Computed values

At the derived from Berry phases for the Born charges (r²SCAN+U) level, NaCeMo2O8 in I-4 shows a largest principal value of Z*(Mo) of 5.73 e. At the r²SCAN level, Fe2Co2Al7 in I4/mmm shows a modulus of rigidity of 115 GPa and a modulus of elasticity in tension of 278 GPa. At the r²SCAN level, monoclinic strontium nickel phosphide SrNi$_5$P$_2$ in C2/m (remark: the magnetic order is undecided) shows a magnetization M of 0.09 μB per atom. At the HSE06 level, rhombohedral BiAlO$_3$ in R3c shows a calculated E$_g$ of 4.22 eV. At the r²SCAN level, scheelite-type KReO$_4$ shows an optical dielectric constant calculated with r2SCAN of 2.72. According to r²SCAN with independent particles and r²SCANh's gap, at long wavelengths, rhombohedral potassium indium oxide KInO$_2$ in R$\bar{3}$m (gap: own, wavelength: 589, thickness: 500) has a static refractive index in the independent-particle approximation of 1.87 and a Δn(ω→0) in the IPA of 0.073. According to r²SCAN, tetragonal Sc$_2$ZrAg intermetallic in P4/mmm has a formation energy of -0.12 eV atom⁻¹. According to r²SCAN+rVV10, tetragonal Gd$_2$AuBi$_4$ intermetallic in P$\bar{4}$m2 has a D$_{calc}$ of 11.15 g/cm³, an energy relative to competing phases of 45 meV/atom, an energy of cohesion of 3.84 eV atom⁻¹ and a D(E$_F$) of 0.41 per eV per atom. According to G₀W₀@r²SCAN, orthorhombic ThFe$_2$Al$_{10}$ intermetallic in Cmcm has an inelastic lifetime τ of 2 eV electrons in the G0W0 approximation of 9.9 fs, an inelastic mean free path of electrons at 2 eV from one-shot GW of 2.6 nm, an inelastic mean free path of electrons at 5 eV from one-shot GW of 0.6 nm, a τ$_h$ at 2 eV (G₀W₀) of 5.8 fs and a G0W0 hole inelastic mean free path at 2 eV of 1.01 nm. According to HSE06+D3, AgCuZnGeTe4 in I-4 has a magnetization M of 0.00 μB per atom. According to DD-r²SCANH with spin-orbit coupling, hexagonal copper tantalum oxide Cu$_3$Ta$_7$O$_{19}$ in P6$_3$/m has a calculated E$_g$ of 2.65 eV. According to r²SCAN+rVV10, orthorhombic cesium telluride Cs$_2$Te$_3$ in Cmc2$_1$ has a calculated smallest direct gap of 0.92 eV.